Calculated properties

monoclinic RhNi₂Ag₃O₆ in C2/m / r2SCAN+U / field gradient Vzz (Ni) -0.82 ×10²¹ V/m² / field gradient's asymmetry (Ni) 0.08 / quadrupole coupling size (Ni) 3.22 MHz / highest NQR line (Ni) 1.61 MHz
NiNb2O6 in Pbcn / r2SCAN+U shifted to the HSE06 gap / refractive index at long wavelengths 2.27 / electronic permittivity 5.16 / refractive index at 589 nm 2.35 / birefringence at long wavelengths 0.106 / birefringence at 589 nm 0.116 / Abbe number 24
NbGaSb in P4/nmm / DFT (r2SCAN) / mean interband ε2 from 800 to 2500 nm 21
monoclinic Nd₃PrCe₂N₆ in C2/m / DFT (r2SCAN) / formation energy -1.63 eV/atom
CaPd2Al2 in I4/mmm / DFT (r2SCAN) / quadrupole coupling size (Pd) 56.6 MHz / highest NQR line (Pd) 17.0 MHz / field gradient Vzz (Al) -0.36 ×10²¹ V/m² / field gradient's asymmetry (Al) 0.00 / quadrupole coupling size (Al) 1.29 MHz / highest NQR line (Al) 0.386 MHz
monoclinic Hf₂ScSr₃As₆ in C2/m / r2SCAN+rVV10 / nearest neighbours (Hf–As) 2.74 Å / nearest neighbours (Sc–As) 2.77 Å / nearest neighbours (Sr–As) 3.07 Å
monoclinic La₆SiP₂Se₃ in C2/m / r2SCAN+rVV10 / reflectance (450 nm) 30 % / reflectance (550 nm) 24 % / reflectance (633 nm) 21 % / reflectance (650 nm) 22 %
orthorhombic FeLa₂BaN₄ in Cmcm / DFT (r2SCAN) / elastic constant (C44) 31.9 GPa / elastic constant (C55) 57.4 GPa / elastic constant (C66) 31.2 GPa
Gd3Al5O12 in Ia-3d / r2SCAN shifted to the HSE06 gap / onset of direct absorption at 10 per μm 6.61 eV / direct absorption at 589 nm 0.00 per μm / efficiency of an ideal solar cell 0.5 μm thick by direct absorption 0.0 %
monoclinic Ag₅LuBa₂S₆ in C2/m / DFT (r2SCAN) / energy above hull 0.0 meV/atom / cohesive energy 4.11 eV/atom / density 6.09 g/cm³
monoclinic Ni₂CoCa₄C₅ in C2/m / DFT (r2SCAN) / mean spins with what they induce (Co) 1.09 μB
monoclinic AgY₅S₄ in C2/m / DFT (r2SCAN) / shear modulus 45.5 GPa / Young's modulus 116 GPa / Poisson ratio 0.27 / density 5.11 g/cm³ / hydrostatic bulk modulus 85.6 GPa / universal anisotropy index 1.2